First-principles data

monoclinic CuO (C2/c, no. 15) | HSE06 | μ$_{spin}$(Cu) 0.70 μB [measured: ordered moment = 0.6 μB (monoclinic, for Cu)]